Calculations on the recoil ejection of O from the surface of bare anatase TiO2(101) (kick along the outward normal to the O atom, which has 3 O-Ti bonds to the surface and lies 0.64 Å below the highest atom, 1.16 nm² cell at 0 K, one trajectory after a recoil of 10.32 eV) with r2SCAN molecular dynamics yield a ΔPE at 59.15 fs of 8.98 eV. With r2SCAN+rVV10, we obtain for the reaction Si-H* + Si(nPr)Cl3 → Si-Si(nPr)Cl2* + HCl (ligand exchange on a hydrogen-ended surface) on Si(100)-(2×1), with one H on each dimer atom (1.18 nm² cell) (remark: not checked against measurements) a barrier height referenced to the adsorbed state of 1.85 eV, a transition state energy with respect to the isolated reactants of 1.48 eV, a reverse barrier from the adsorbed products of 1.18 eV and a max(Ej − Ei) over all states i and later states j of the reaction path, including the desorbed state of 1.85 eV. With r2SCAN-D4/SMD//B3LYP-D4, we obtain for the conversion of HBr and Ga(OH)2(AsH2)(H2O) to AsH3 and GaBr(OH)2(H2O) in an aqueous medium (undissociated species, c = 1 mol/L, pure H2O as implicit solvent only) (remark: checked against only a few measurements) a reaction free energy at 25 °C of -75.6 kJ mol⁻¹. Calculations on the gas-phase oxidative addition Ru(chd)(CO)2 + HCl → RuH(chd)Cl(CO)2 (chd: 1,3-cyclohexadiene) with ωB97X-D3(BJ) (remark: the path may end in a higher isomer of the product) yield a partial charge on the product's ruthenium atom (Hirshfeld scheme) of 0.31 e. With r2SCAN on r2SCAN+rVV10 geometries, we obtain for an N atom (bonded to 2 C, and to Si of the surface) of intact adsorbed imidazole on amorphous SiO2 with 4.1 F per nm² (coverage 0.69 per nm²) (remark: one small patch, and a learned potential made the glass; the surface is metastable, as it has a lower form) a net Bader charge of the nitrogen atom in the ground state of -1.50 e, a Q_Bader of N (final state, incl. core-hole charge) of -1.28 e and a Bader electrons gained by the adsorbate upon core-hole creation (overestimates the charge transfer) of 0.16. With DD-RSH-CAM, we obtain for a Li interstitial in alpha-GeTe (space group R3m, no. 160) (remark: a lower state may be missing; this method missed its lab check) a highest stable charge state of 1 e and a lower end of the stable charge-state range of 0.00 e. With transition-state theory on rev-vdW-DF2//r2SCAN+rVV10, we obtain for the reaction H* + H* → H2(g) (recombinative desorption) at the two atoms of one dimer (Si-H and Si-H) on H-terminated Si0.25Ge0.75(001)-(2×1) (cell cross-section 2.51 nm² parallel to the surface) (remark: r2SCAN+rVV10 missed its lab check on barriers; one random arrangement of the alloy) a decadic logarithm of the kinetic constant for passing over the barrier, k in s⁻¹, at 300 °C of -7.3, a decadic logarithm of the kinetic constant for passing over the barrier, k in s⁻¹, at 400 °C of -4.2 and a decadic logarithm of the kinetic constant for passing over the barrier, k in s⁻¹, at 500 °C of -1.9. With r2SCAN+rVV10 with PBEsol's Born charges and ε∞, we obtain for perovskite SrTiO3 ((001) film at -0.5% biaxial strain, space group I4cm, pseudocubic axes a ≤ b, single domain at 0 K and fixed strain) (remark: this method missed its lab check; functionals disagree on whether it's polar; seems to include a switch that may be irreversible; the cell is polar, so this may be a frozen ferroelectric's response; omits the quantum motion that keeps real SrTiO3 non-polar) an effective out-of-plane k value over ±1 MV/cm of 252, an electric-field-induced polarisation at 1 MV/cm along the stiffer of the two film-normal directions of 9.35 μC/cm2 and an out-of-plane Wst at 1 MV/cm (stiffer field polarity) of 3.92 J/cm³. Calculations on interstitial H in a non-crystalline In-Ga-Zn mixed oxide (In:Ga:Zn = 3:2:1 by moles of metal) (174-atom model no. 8, EF = E_CBM, chemical potential from ½H2) with DD-PBE0 (remark: a learned potential made the glass; not checked against measurements) yield a defect formation energy at the lowest-energy site, q = +1 of -0.61 eV and a formation energy E_f at the most favorable site for charge -1, with the -1 state restricted to the hydride of 0.05 eV. With HSE06-D3(BJ)//r2SCAN+rVV10, we obtain for the reaction SiH3Cl(g) → SiH3* + Cl* (dissociative adsorption) at two neighbouring top atoms (bare Si and bare Si) on 4H-SiC(0001) with H on all other sites (cell cross-section 0.98 nm² parallel to the surface) (remark: not checked against measurements; its electronic state is in doubt) a binding energy before reaction (negative if bound) of -0.40 eV and an E_rxn (product vs. separated reactants) of -3.60 eV. Calculations on polar Pca2₁ HfO2 containing Mg on 3.12% of cation sites together with compensating O-site vacancies on 1.56% of O sites (coherently strained (001) film, -3% biaxial, disorder represented by one Hf31MgO63 quasirandom cell, single ferroelectric domain, 1-axis long, 3-axis parallel to the fluorite-referenced polarization) with r2SCAN+rVV10 (remark: not checked against measurements) yield a piezoelectric modulus e33 of -0.29 C/m2, a piezoelectric modulus e31 of -0.45 C/m2, a piezoelectric modulus e32 of -1.58 C/m2, a piezoelectric modulus e15 of 0.05 C/m2 and a piezoelectric modulus e24 of 0.84 C/m2. With DFT-r2SCAN, we obtain for Mo1 Si2 (space group I4/mmm, no. 139) (C11b-type, [001] tensile loading, transverse and shear stresses relaxed) (remark: past the first instability in r2SCAN) a minimum phonon frequency over q-points commensurate with a small supercell at a tensile strain of 10% (excluding acoustic modes at Γ, imaginary given as negative) of -0.71 THz and a minimum phonon frequency over q-points commensurate with a small supercell at a tensile strain of 15% (excluding acoustic modes at Γ, imaginary given as negative) of -4.15 THz. Calculations on the recoil ejection of OH from the surface of hydroxylated α-Al2O3(0001), with 15.3 bridging OH per nm² (OH with 2 O-Al bonds to the surface given a translational kick straight out along the normal, its O starting 0.86 Å under the highest atom, in a 1.37 nm² cell at 0 K) with r2SCAN+rVV10 on r2SCAN geometries (remark: not checked against measurements) yield a single-point removal energy of neutral OH with no geometry optimization of 6.88 eV. Calculations on an otherwise bare In2O3(111) slab in the bixbyite structure carrying 1.7 adsorbed HF per nm² (simulation cell with a 1.78 nm² cross-section parallel to the surface) with r2SCAN+rVV10 yield a Q_Bader (mean) of added H bound to 1 O of 0.58 e and a mean bonded H-O interatomic distance, added H attached to 1 O of 0.964 Å. Calculations on Al0.67Sc0.33N (wurtzite), Ga content 16.7% of cation sites (Al24Sc16Ga8N48 SQS (one configuration), (0001) film strained biaxially by +3%, homogeneous +P to -P or reverse switching through the layered hexagonal structure) with DFT-r2SCAN (remark: the same calculation in r2SCAN+rVV10 missed its lab check; real films switch at far lower fields) yield an intrinsic switching field from the maximum slope of the energy path, forward of 13.7 MV/cm and a theoretical intrinsic coercivity from the steepest slope of the polarization-reversal path, backward of 13.5 MV/cm. With DFT-HSE06, we obtain for the Al–vacancy complex (Al_La–v_La) in hexagonal La2O3 (space group P-3m1, no. 164) (lowest-energy configuration for each charge state) (remark: an unsure charge correction; energies and stresses disagree on it; not checked against measurements) a relaxation volume in charge state -3 with the Fermi level at the valence band maximum of 0.4 Å³ and an Ω_rel for q = -3 with EF at the conduction-band minimum of -2.2 Å³. With DFT (LDA), we obtain for monoclinic P21/c HfO2 with 3.12% cation-site Ca doping and 1.56% of O sites vacant for charge compensation (εxx = εyy = +1% referred to the polar phase's (001) plane, this phase's own lowest-energy orientation, one SQS realization, Hf31CaO63) (remark: not checked against measurements) a mean static dielectric constant at fixed strain of 17.8, a zero-frequency out-of-plane permittivity, strain-clamped, with the long axis along the film normal and an in-plane twofold axis of 14.7, a direction-averaged optical permittivity of 4.93, a lowest eigenvalue of the clamped static dielectric tensor of 14.5, an ε2^S (static, ε1^S ≤ ε2^S ≤ ε3^S, principal values) of 19.1 and a largest principal static dielectric constant at fixed strain of 19.6. Calculations on Sn on Ga's site next to a vacancy of Ga in wurtzite GaN (space group P63mc) (charge -1, spin 1/2, about C1 symmetry, nucleus: N with 3 Ga at 1.92 to 1.93 Å, with the most spin) with r2SCAN on HSE06 geometries yield a CQ(¹⁴N) of 3.68 MHz and an integrated spin magnetization in the atom's Voronoi volume of 0.801 electrons. With ωB97M-V//ωB97X-D3(BJ), we obtain for gaseous AlHBr (name: bromohydridoaluminium) an adiabatic ionisation potential (AIP) of 7.21 eV. Calculations on the gas-phase dissociation ZnEt(NH2) → ZnEt + NH2 with ωB97M-V//ωB97X-D3(BJ) (remark: not checked against measurements) yield an energy required to break the bond at T = 0 K of 3.59 eV. With transition-state theory on optB88-vdW//r2SCAN+rVV10, we obtain for the reaction Mo(C6H6)2 → Mo(C6H6)* + C6H6 on a-Si3N4 with an areal density of 4.3 per nm² for NH2 and 4.3 per nm² for NH (surface cell area 1.16 nm², p = 10 Pa) (remark: r2SCAN+rVV10 missed its lab check on sticking probabilities; a lower path may exist; a structure isn't fully relaxed; its edge-sharing tetrahedra may be unusually reactive; one patch of a glass that a learned potential made; the saddle may be that of another motion; the slab has a lower form) a log10 of the reactive sticking coefficient at 250 °C of -15.0. Calculations on an O vacancy with added N near the interface of amorphous SiO2 on amorphous InGaZnO4 (6.4 Å into the amorphous InGaZnO4 from interface 1) with TASK (remark: one site in one model; a metastable level in HSE06; the glass itself may hold the carrier; includes a wider rearrangement of the stack; the same calculation in HSE06 missed its lab check) yield a (+2/+1) charge transition level above the VBM of amorphous InGaZnO4 of 1.54 eV and a (+1/0) charge transition level above the VBM of amorphous InGaZnO4 of 0.86 eV. With PBE0-D3(BJ)//ωB97X-D3(BJ), we obtain for ion-pair production in the gas phase (e + ScCl3(NH3) → NH3⁺ + ScCl3⁻ + e) (remark: not checked against measurements) an Eth (thermochemical, 0 K) of 9.72 eV. With r2SCAN ΔSCF, we obtain for an O atom (neighbours Zn at 2.03 Å (which has 4 O), In at 2.05 Å (4 O), In at 2.10 Å (5 O); 2.81 Å from the defect) at an O vacancy holding one H (charge +1; as H on metal; the missing O was bonded to 3 In and 1 Ga; nearest metals Ga at 1.9 Å, In at 2.3 Å, In at 2.4 Å, In at 2.5 Å and In at 3.0 Å) in amorphous InGaZnO4 of low density (5.53 g/cm³) (remark: not checked against measurements; a learned potential made the glass; without the cell's charged background, about 0.2 eV higher per unit of positive charge) an O 1s BE shift vs. mean O BE of the defect-free film of 0.27 eV. Calculations on an isolated neutral Os–Bi atom pair (lowest-energy state found, zero impact parameter, as a function of c.m. collision energy) with scalar-relativistic CCSD(T) (remark: not checked against measurements) yield a minimum approach distance at an energy of 300 eV of 1.054 Å. Calculations on an O atom (bonded to 3 In and 1 Ga; 3.26 Å from the defect) at an O vacancy holding one H (charge +1; as H on metal; the missing O was bonded to 2 In and 2 Zn; nearest metals In at 2.0 Å, Zn at 2.2 Å, In at 2.3 Å, Zn at 2.6 Å and In at 3.4 Å) in amorphous 4:2:3 indium-gallium-zinc oxide with HSE06 on r2SCAN geometries (remark: such values missed their lab check; a learned potential made the glass) yield a NQCC C_Q for ¹⁷O of 2.98 MHz. Calculations on a surface Y atom (bonded to 4 O and 3 F; 1.3 Å below the surface's top heavy atom; one of 8 alike) of fluorinated bixbyite Y2O3(111), with 9.3 F per nm² with r2SCAN on r2SCAN+rVV10 geometries (remark: one of several forms of this termination) yield a net Bader charge of the yttrium atom in the ground state of 2.25 e, a Q_Bader of Y (final state, incl. core-hole charge) of 2.58 e and a CLS_max − CLS_min for Y 3d5/2 over like atoms (initial state) of 0.44 eV. Calculations on vacant O site near the boundary between non-crystalline HfO2 and non-crystalline SiO2 (1.2 Å into the amorphous HfO2 from interface 1, total charge 0, reaction: the O vacancy + H2 → 2 H on its cations) with r2SCAN+rVV10 (remark: one path at one site in one model; the H2 is bound to the site; not checked against measurements) yield an EIS relative to neutral site + H2(g) of 0.39 eV, an apparent reaction barrier measured from the isolated neutral site and gaseous H2 of 0.49 eV and a formation energy of the final state from the neutral site and gas-phase H2 of -1.38 eV. With DFT-r2SCAN, we obtain for face-centred cubic rhodium (100) surface beneath a thin melt-quenched tantalum layer (26 atoms/nm² layer, averaged over 2 samples, 116 Å² surface cell) (remark: a learned potential made the layer) a mean interatomic distance of bonded Rh–Ta pairs linking added atoms and substrate of 2.80 Å. With LAK on r2SCAN geometries, we obtain for an In atom (bonded to 6 O; 2.73 Å from the defect) at interstitial H (charge -1; as a hydroxyl; nearest metals Ga at 2.6 Å, In at 2.6 Å, In at 2.6 Å, In at 2.7 Å and In at 3.2 Å) in amorphous ternary oxide containing indium and gallium in a mole ratio of 1 to 1 (remark: such values missed their lab check, which had only other elements; a learned potential made the glass; it may ionize in a larger cell; metals trap two of the electrons, and in HSE06 such forms are almost never as stable as charge +1) a ¹¹⁵In quadrupolar coupling constant C_Q of -97 MHz. Calculations on the gas-phase ion-pair formation e⁻ + ZrCpCl2 → ZrCl2⁺ + Cp⁻ + e⁻ with CCSD(T)//ωB97X-D3(BJ) (remark: not checked against measurements) yield an Eth (thermochemical, 0 K) of 10.36 eV. Calculations on a bilayer of H-WSTe (S-W-Te from the bottom) on WSe2 midway between AbA BcB and AbA CaC stacking (sites labeled bottom to top, uppercase for anions and lowercase for cations, strained to the same lattice parameter) with optB86b-vdW (remark: not checked against measurements) yield a dipole potential step (upper vacuum relative to lower vacuum) of 1345.8 mV.